Simulation summary

reaction Ir(acac)(CO)2* → Ir(CO)2* + acac* on Ir(111) precovered with 5.6 NH per nm², 1.61 nm² cell, acac: acetylacetonate by rev-vdW-DF2 (remark: the layer has a lower arrangement that the search missed; the barrier may be far too high, as the path may not begin at the reactant's lowest pose; the layer rearranges into a higher form than its reference, and a lower one may exist; the search may have missed a lower arrangement of the layer; DFT didn't follow the whole path) => transition-state Ir–O bond length for the bond being broken 2.42 angstrom, imaginary frequency of the transition state (magnitude, rigid slab) 37 cm⁻¹, transition-state net Bader charge of the adsorbate -0.80 e, zero-point energy contribution to the forward activation barrier -0.09 eV